cubic ScVF6 (space group Fm-3m) / RPA@r2SCAN (remark: doubtful: the cell and its end members may not have kept one structure) / energy of mixing from VF3 and ScF3 in the Pm-3m structure: -41.53 meV/atom